Computed values

Within rev-vdW-DF2, the band of the Si-O stretch of OH bonded to Si (mixed with the symmetric N-C stretch of CH3 bonded to N; the higher in wavenumber of 2 such; 2 modes per cell) at the reacting site after the step O-H* + Mo(NMe2)4 → O-Mo(NMe2)3* + HNMe2 on α-cristobalite SiO2(101) with 4.9 single silanols per nm² (1.6 nm² cell) (remark: the product may have lower forms) is found to have a d$_{avg}$ of the bonds involved in the stretching mode of 1.629 Å.
Within rev-vdW-DF2, the band of the Hf-O stretch of OH bonded to two Hf (mixed with the bend of OH bonded to two Hf; the higher in wavenumber of 2 such; one mode per cell) at the reacting site after the step O-H* + HfBr4 → O-HfBr3* + HBr on (-111) facet of monoclinic HfO$_2$ hydroxylated to 2.3 terminal and 2.3 bridging OH sites per nm² (1.3 nm² per periodic cell) (remark: the product may have lower forms) is found to have a d$_{avg}$ of the bonds involved in the stretching mode of 2.060 Å.